monoclinic HfO2, Cr dopant on a Hf site, net spin 2 μB at charge +2 and 1 μB at charge +1 by HISS (remark: the same atoms are lower as another defect; the host also self-traps holes; such values missed their lab check) → vertical photoionisation energy for hole release from charge state +2 1.96 eV